First-principles data

With r2SCAN, we obtain for Ag3 As1 S3 in R3c (ε_biax = -2.4% in the (0001) plane) a strain normal to the (0001) plane of 4.487 %. With MACE-MPA-0 (machine-learned potential), we obtain for B8 Cr1 Fe1 in P2/m (uniaxial strain ∥ [100]: +3%) a volume of 7.4 Å³ per atom. With PBE, we obtain for Ag3 As1 Se3 in R3c (ε_biax = -2% in the (0001) plane) a computed band gap of 0.67 eV. Calculations on Al2 Ga2 O8 Sn1 in C2/m (ε_biax = +1% in the (001) plane) with SevenNet-0 (machine-learned potential) yield an energy relative to the unstrained cell of 2.026 meV/atom and a mean in-plane stress, positive in tension of 2.858 GPa.